Q: What does PBEsol give for Cu<sub>3</sub>Ba<sub>2</sub>O<sub>5</sub> (Cmmm, No. 65)?
A: The density of states N(E) averaged over approximately E<sub>F</sub> ± 0.4 eV is 0.281 states/eV per atom.

Q: What does PBEsol+DMFT give for an atomically thin sheet of NbSe<sub>2</sub>Cl<sub>2</sub> (P-1, No. 2) (1-layer)?
A: The largest lasting magnetic moment of any d shell in the paramagnetic regime is 0.000 Bohr magnetons and the largest instantaneous d-shell magnetic moment is 1.579 Bohr magnetons.

Q: What does r2SCAN+rVV10 give for Zn<sub>3</sub>Pt (Pm-3m, No. 221)?
A: The density of states N(E) averaged over approximately E<sub>F</sub> ± 0.4 eV is 0.270 states/eV per atom.

Task: estimate the HSE06 result for B<sub>Ge</sub> (site 4 of 5) in SnGe<sub>9</sub> (Cm, No. 8) (1/27 substitution).
Answer: substitution energy E<sub>sub</sub> 1.20 eV

Task: estimate the BEEF-vdW result for Al<sub>3</sub>Cu<sub>8</sub>Ru (P3m1, No. 156).
Answer: density of states N(E) averaged over approximately E<sub>F</sub> ± 0.4 eV 0.380 states/eV per atom

Q: What does HSE06 give for Vac<sub>O</sub><sup>0</sup> (site 4 of 12) in Al<sub>5</sub>Ga<sub>5</sub>CdO<sub>16</sub> (Cm, No. 8) (27 atoms per supercell, pure elements as reference)?
A: The formation enthalpy is 5.66 eV.

Task: estimate the PBEsol result for Al<sub>12</sub>NbZr<sub>3</sub> (P4mm, No. 99).
Answer: density of states N(E) averaged over approximately E<sub>F</sub> ± 0.4 eV 0.311 states/eV per atom

Task: estimate the PBEsol result for Ru<sub>Ga</sub> in gallium(III) arsenide (GaAs) (1/16 substitution) (remark: doubtful).
Answer: total magnetic moment per cell 0.333 Bohr magnetons and highest spin moment of any atom 0.142 Bohr magnetons